First-principles data

crystal & case & theory & remark & minimum resonant phonon-scattering frequency, sharp or broad, from the phase shifts δ(ω) [THz] \\
\hline
4H-SiC & fluorine substitutional on carbon, 4H polytype, hexagonal (h) C site, neutral, 1 unpaired electron(s), F relaxed off the site & HSE06 (partly with r²SCAN force constants) + T-matrix & not checked against measurements; leaves out scattering by the defect's spin or reorientation; from a small supercell, whose images affect the defect strongly; rough, as a distortion around the defect is nearly unstable & 3.8 \\